{"compound": "w-AlN", "system": "vacancy on the N sublattice adjacent to Ga at the Al position, charge -2, spin 1/2, about Cs symmetry, nucleus: Al with 4 N at 1.88 to 1.91 Å, 3.32 Å from the atom with the most spin, mean of 2 alike", "method": "HSE06", "remark": "the isotropic part lacks core polarization", "smallest-magnitude principal value of the ²⁷Al hyperfine tensor [MHz]": 14.4, "aluminum-27 A-tensor principal value ranked second by magnitude [MHz]": 14.5, "aluminum-27 A-tensor principal value with the largest magnitude [MHz]": 17.6}
{"compound": "alpha-Al2O3", "space_group": "R-3c", "system": "interstitial Ag, charge 0, spin 1/2, about C3 symmetry, nucleus: Al with 3 O at 1.78 Å and 1 Ag at 2.17 Å, with the most spin", "method": "HSE06", "remark": "this charge is never the stable one; the isotropic part lacks core polarization", "smallest-magnitude principal value of the ²⁷Al hyperfine tensor [MHz]": 1249, "aluminum-27 A-tensor principal value ranked second by magnitude [MHz]": 1249, "aluminum-27 A-tensor principal value with the largest magnitude [MHz]": 1356}